crystal & space group & system & method & remark & result \\
\hline
antipolar Pbca-ZrO$_2$ with 3.12% of the host cations replaced by zinc and 1.56% of the oxygen sites left vacant to compensate & - & clamped to the polar phase's (001) plane at 0% biaxial strain, in its own lowest orientation, one quasi-random Zr31ZnO63 cell & HSE06 on r2SCAN+rVV10 geometries & not checked against measurements & ΔE vs. polar Pca21 film -1.4 meV per formula unit \\
diamond cubic Si & Fd-3m & W on Si's site, charge -1, spin 1/2, about D2d symmetry, nucleus: Si with 4 Si at 2.35 to 2.36 Å, 4.52 Å from the atom with the most spin, mean of 8 alike & HSE06 hybrid DFT & the isotropic part lacks core polarization & eigenvalue of A(²⁹Si) closest to zero 1.22 MHz; intermediate-magnitude principal value of the ²⁹Si hyperfine tensor 1.64 MHz; largest-magnitude principal value of the ²⁹Si hyperfine tensor 1.86 MHz \\
homogeneous gas reaction MoBr$_4$ + SiCl$_2$ → Mo(SiBrCl$_2$)Br$_3$ (bond insertion) & - & - & PBE0-D3(BJ)//ωB97X-D3(BJ) & the same calculation in ωB97M-V missed its lab check on transition metals' reaction enthalpies & ΔH$_r$(T = 298 K) -161.3 kJ/mol \\
aqueous conversion of [MoO2(C6H4O2)2]²⁻ (distorted octahedral, singlet, ligand bound by 4 phenolic O) to [MoO2(C6H4O2)(C6H5O2)(OH)]²⁻ (octahedral, singlet, ligand bound by 3 phenolic O, protonated at phenolic O) & - & balanced by liquid water; ligand, in any protonation state: catecholate & LC-ωPBE-D3(BJ)/SMD//B3LYP-D4 with no outer waters & not checked against measurements & standard Gibbs energy change (ΔG°, 25 °C) 32.4 kJ/mol \\